Simulation summary

| compound | space group | case | functional | remark | result |
|---|---|---|---|---|---|
| an intermediate of the gas-phase ligand exchange WH(O)2Cl + BH3 → WH2(O)2 + BH2Cl | - | singlet, with both the old and the new bonds | ωB97X-D3(BJ) | - | B-Cl distance (bond that the reaction forms) 1.97 Å; B-Cl Mayer bond order (bond that the reaction forms) 0.73 |
| *MoO2Cl2 → *MoOCl2 + *O on CO*-precovered Mo(321), 7.2 CO* nm⁻² | - | supercell area of 1.11 nm² | harmonic transition-state theory on rev-vdW-DF2 | this method missed its lab check on clean surfaces' barriers; the layer rearranges into a higher form than its reference, and a lower one may exist; it may split as it lands; may be too fast, as any rise to the separated fragments isn't counted | log10 of the forward rate constant in s⁻¹ (200 °C) 8.2; log10 of the forward rate constant in s⁻¹ (300 °C) 9.0; log10 of the forward rate constant in s⁻¹ (400 °C) 9.6 |
| fluorinated wurtzite ZnO (10-10) surface with an F coverage of 11.9 nm⁻² | - | ligand transfer F* + TaCl5 → Cl* + TaFCl4, which hands Cl to a top Zn atom (originally bonded to 4 F and 1 O), 1.34 nm² supercell | r2SCAN+rVV10 | this method missed its lab check on barriers; a higher saddle may lie on the way; a lower path may exist; the surface is metastable, as it has a lower form | activation barrier (from the adsorbed state) 0.30 eV; transition-state energy (relative to the separated reactants) -1.50 eV; reverse barrier (from the adsorbed products) 0.57 eV |
| Ga-Zn-O in the amorphous phase (Ga:Zn at. ratio 5:1) | - | O atom (bonded to 3 Ga; 3.36 Å from the defect) at an O vacancy holding one H (charge -1; as H on metal; the missing O was bonded to 3 Ga; nearest metals Ga at 1.8 Å, Ga at 1.8 Å, Ga at 1.9 Å, Zn at 3.6 Å and Ga at 3.6 Å) | r²SCAN | not checked against measurements; a learned potential made the glass; metals trap two of the electrons; without the cell's charged background, about 0.2 eV higher per unit of positive charge; with the core hole its sign may differ | initial-state O 1s binding-energy shift (relative to its element's mean in the defect-free film) -0.40 eV; initial-state O 1s binding-energy shift (relative to the same atom without the defect) -0.41 eV |
| In-Zn-O in the amorphous phase (In:Zn at. ratio 1:1) | - | In atom (with a share of the trapped electrons; neighbours O at 2.13, 2.18, 2.18 and 2.31 Å; nearest metal In at 2.78 Å; 2.52 Å from the defect) at interstitial H (charge -1; as a hydroxyl; nearest metals In at 2.5 Å, In at 2.5 Å, In at 2.7 Å, Zn at 2.8 Å and In at 2.9 Å) | r²SCAN | a learned potential made the glass; it may ionize in a larger cell; metals trap two of the electrons, and in HSE06 such forms are almost never as stable as charge +1 | gain of s electrons in the atom's sphere (relative to the same atom without the defect) 0.16 |
| missing O atom near the interface of amorphous ZrO2 with amorphous Al2O3 | - | 5.2 Å into the amorphous Al2O3 from interface 1, total charge +2, reaction: H in the O vacancy + H on a nearby anion → the vacancy + H2 | HSE06 | one path at one site in one model; the vacancy has moved by the end; the end differs between HSE06 and r2SCAN; not checked against measurements | reverse barrier 2.89 eV; reaction energy (final less initial state) -1.85 eV |
| MgZnO2 (Pmc21) with 6.25% of the Mg sites occupied by In (1.3×10²¹ cm⁻³) | - | periodically doped ordered alloy, neutral impurities, r2SCAN cell parameters from before doping, excluding SOC | LAK on r2SCAN geometries | the same calculation in HSE06 missed its lab check | optical effective mass of the electrons 0.544 m_e; unscreened plasma energy 1.83 eV |
| a-SiOCN containing 11 at.% H (Si40O40N18C10H14 cell) | - | reaction Si-O + HBr → Si-Br + H-O of one molecule with one Si-O bond, at one 1.67 Å bond picked for a low product, with the attacked Si bonded to 3 O and 1 C, and the leaving O to 2 Si at an angle of 153° to the bond, at the transition state | r2SCAN+rVV10 | the glass is a bond-switching model | Bader charge of the attacked Si 2.98 e; Bader charge of the leaving O -1.52 e; Bader charge of the molecule's Br -0.65 e; Bader charge of the transferred H 0.60 e |
| anatase TiO2 | I41/amd | vanadium (V, which isn't a vacancy) on Ti's site, net spin 0 μB at charge +1 and 1 μB at charge 0 | HISS | the carrier changes its orbital on the way; from an extrapolated curve; such barriers missed their lab check, and real ones can be far lower | classical capture barrier from the configuration-coordinate curves (electron capture at charge +1) 0.29 eV |
| Ge | - | substitutional N next to substitutional Ga, at the measured lattice, charge 0, C3v symmetry, local vibrational mode: the 2nd highest of 2 | RPBE | - | harmonic wavenumber (64-site cell, one k-point) 404 cm-1 |
| In-Zn-O in the amorphous phase (In:Zn at. ratio 1:3) | - | O atom (bonded to 4 Zn; 3.19 Å from the defect) at an O vacancy (charge +2; the missing O was bonded to 1 In and 3 Zn; nearest metals Zn at 2.2 Å, Zn at 2.4 Å, Zn at 2.4 Å, In at 2.6 Å and Zn at 3.1 Å) | LAK on r2SCAN geometries | such values missed their lab check; a learned potential made the glass | quadrupole coupling C_Q of ¹⁷O 2.94 MHz |
| m-phase HfO2 (P21/c) containing strontium at 6.25% and niobium at 12.5% of all cations | - | zero stress, one Hf26Nb4Sr2O64 special quasirandom structure (SQS) | r2SCAN+rVV10 | - | effective coordination number of O 3.3; mean bond length of O 2.117 Å |
| alpha-quartz GeO2 | P3121 | Hf-for-Ge substitution next to a F-for-O substitution, charge 0, spin 1/2, about C1 symmetry, nucleus: O with 2 Ge at 1.74 to 1.75 Å, 3.37 Å from the atom with the most spin | r2SCAN on HSE06 geometries | this charge is never the stable one | quadrupole coupling eQVzz/h of ¹⁷O -6.95 MHz; net spin on the atom (in its Voronoi cell) 0.016 electrons |
| the reaction Rh(acac)(CO)2* → Rh(CH3C(O)CHC(CH2)O)(CO)2* + H* on Rh(211) precovered with 4.5 Si per nm² | - | 1.78 nm² cell, acac: acetylacetonate | harmonic transition-state theory on rev-vdW-DF2 | this method missed its lab check on clean surfaces' barriers; may be too fast, as any rise to the separated fragments isn't counted | log10 of the forward rate constant in s⁻¹ (200 °C) 7.3; log10 of the forward rate constant in s⁻¹ (300 °C) 8.2; log10 of the forward rate constant in s⁻¹ (400 °C) 8.9; log10 of the reaction probability per collision from the gas (300 °C) 0.0 |
| hexagonal La2O3 | P-3m1 | Ge on La's site, net spin 0 μB at charge -1 and 1 μB at charge -2 | HISS | one charge is never the lowest (negative U); one vibration describes it poorly; from an extrapolated curve; such barriers missed their lab check, and real ones can be far lower | Marcus capture barrier (electron capture at charge -1) 0.33 eV |
| pristine TiN (100) facet | - | I atom (bonded to Ti of the surface) of reacted SiI4 (split into I3Si (on Ti) and I (on Ti)), θ = 0.86 nm⁻² | r2SCAN+rVV10 | other products may be lower | bond length I-Ti (to the surface) 2.77 Å; height above the adsorbate-free surface's top heavy atom 2.8 Å |